Calculated properties

Within ωB97X-D3(BJ), a reaction intermediate of AlH(C2H5)2 + BH3 → AlH2(C2H5) + BH2CH2CH3 (ligand exchange, gas phase) (singlet state, after bond formation but before bond cleavage) is found to have a B–C separation for the bond created by the reaction of 1.69 angstrom and a B-C MBO (bond formed on reaction) of 0.78.
Within r²SCAN+rVV10, the etch step (*C)3Si(OH) + H2O(g) → (*C)2Si(OH)2 + *CH (H2O breaking the Si-C back bond) on 4H-SiC(0001) with a monolayer of H (one on each outermost Si atom) (lateral cell size: 0.98 nm²) (remark: on the hexagonally stacked one of this polytype's two terraces) is found to have a ZPE correction to the activation energy from the adsorbed state of -0.07 eV, a vibrational zero-point correction to the saddle-point energy relative to the infinitely separated reactants of 0.00 eV, a ΔZPE for reactant adsorption of 0.06 eV and a zero-point term in the energy of reaction, referenced to the separated reactants of 0.13 eV.
Within LC-ωPBE-D3(BJ)/SMD//B3LYP-D4, the aqueous cleavage of the Ge-O bond of Ge(OH)3-OSiH3 (a cluster model of SiGe's oxide) by OH⁻ (4 further explicit waters, etchant at 1 mol/L, associative path) (remark: this method missed its lab check) is found to have a largest free energy barrier at 25 °C measured from the reactants or any preceding minimum of 27.1 kJ mol⁻¹ and a log10(k_Eyring/s⁻¹) per bond at 25 °C with 1 mol/L etchant of 8.0.
Within PBEsol ΔSCF on r²SCAN+rVV10 geometries, a surface Ga atom (bonded to H and 3 N; 0.1 Å above the adsorbate-free surface's top heavy atom) beside reacted GeH4 (split into GeH3 (on N) and H (on Ga)) on bare GaN(10-10) (coverage 1.01 per nm²) (remark: its lab check passed, but had no case like this; its calibration, in a metal, may not carry over; other products may be lower) is found to have a binding energy E_b of the gallium 2p3/2 level with respect to the vacuum level of the surface without adsorbates (calibrated to one measured line) of 1121.84 eV.
Within binary-encounter-Bethe (BEB) theory on Hartree-Fock orbitals with an ωB97M-V threshold, gaseous B(SH)3 (name: tris(sulfanyl)borane) (remark: this method missed its lab check) is found to have a total electron ionization (EI) cross-section maximum of 13.3 Å².
Within r²SCAN+rVV10//rev-vdW-DF2, I abstraction from CH3CH2I* forming C2H5* and I* on Rh(111) functionalized with 1.9 acac per nm² (1.57 nm² cell, acac: acetylacetonate) (remark: the same calculation in rev-vdW-DF2 missed its lab check on clean surfaces' barriers; the slab's lower magnetic state isn't used) is found to have a reaction barrier measured from the adsorbed reactant of 0.37 eV and a reverse activation barrier from the separately adsorbed products of 2.02 eV.
Within r²SCAN+rVV10//rev-vdW-DF2, the reaction Ru(hfac)2(CO)2* → Ru(hfac)2(CO)* + CO* on Ru(0001) precovered with 12.6 Si per nm² (1.59 nm² cell, hfac: hexafluoroacetylacetonate) (remark: the same calculation in rev-vdW-DF2 missed its lab check on clean surfaces' barriers; the layer has a lower arrangement that the search missed; the surface itself rearranges; the search may have missed a lower arrangement of the layer; it binds differently on the clean surface) is found to have a ΔE_TS relative to the clean surface (gas-phase reference for both) of 3.54 eV.
N at the O position next to Ta at the Zr position (NO–TaZr) in baddeleyite (ZrO2) (charge +1, spin 1/2, on the O site with 3 Zr at a mean 2.09 Å, about C1 symmetry, nucleus: Ta with 6 O at 1.93 to 2.20 Å and 1 N at 2.03 Å, part of the defect, 2.03 Å from the atom with the most spin) was studied in PBEsol on HSE06 geometries (remark: transition-metal guests' couplings missed their lab check; this charge is never the stable one; the isotropic part lacks core polarization), where its anisotropic hf constant b(¹⁸¹Ta) (defined by A∥ = a + 2b) equals -2.50 MHz.
The reaction Ge-H* + AlCl3 → Ge-AlCl2* + HCl (ligand exchange on a hydrogen-ended surface) on H-terminated Ge(100)-(2×1) with one H per dimer atom (1.28 nm² simulation cell) was studied in transition-state theory on HSE06-D3(BJ)//r²SCAN+rVV10 (remark: not checked against measurements; a higher saddle may lie on the way; other bonds change too; the products lie above the transition state), where its common logarithm of the barrier-crossing frequency per free site, in s⁻¹, from the gas at 1 Torr and 200 °C equals -1.4, its common logarithm of the barrier-crossing frequency per free site, in s⁻¹, from the gas at 1 Torr and 300 °C equals -0.8, its common logarithm of the barrier-crossing frequency per free site, in s⁻¹, from the gas at 1 Torr and 400 °C equals -0.3, its common logarithm of the rate constant in s⁻¹ for the adsorbed reactant to cross the barrier at 100 °C equals -4.3, its common logarithm of the rate constant in s⁻¹ for the adsorbed reactant to cross the barrier at 200 °C equals -0.6 and its common logarithm of the rate constant in s⁻¹ for the adsorbed reactant to cross the barrier at 300 °C equals 1.8.
polar orthorhombic (Pca21) Hf0.25Zr0.75O2 with Ca on 3.12% of the cation sites and compensating vacancies on 1.56% of the O sites (fully relaxed, one Zr24Hf7CaO63 SQS, lowest unconstrained polarization switching pathway found for 32 f.u.) was studied in DFT (LDA) (remark: not checked against measurements), where its transition-state energy for polarization switching, relative to the initial polar state equals 25.0 meV per formula unit.
R-type 2L-BN in a sliding-induced stacking transition from Ab Bc to Ab Ca (+2% equibiaxial strain, bottom-up stacking notation, uppercase anions) was studied in optB86b-vdW (remark: not checked against measurements), where its maximum interlayer shear stress equals 287 MPa.
interstitial O at the coincidence interface of RuAl(110) with O-terminated α-quartz SiO2(0001) (one solute atom per 1.26 nm², matched at 10:6 surface cells, rotated by 0°, SiO2 strained by 1.1% and -1%) was studied in DFT-PBEsol (remark: not checked against measurements; an idealized interface, with no sites tried inside the SiO2; the partner has distorted; the interface was relaxed in a higher electronic state), where its energy of the solute at its most stable segregation site minus that at an interstitial site in bulk RuAl equals -3.15 eV.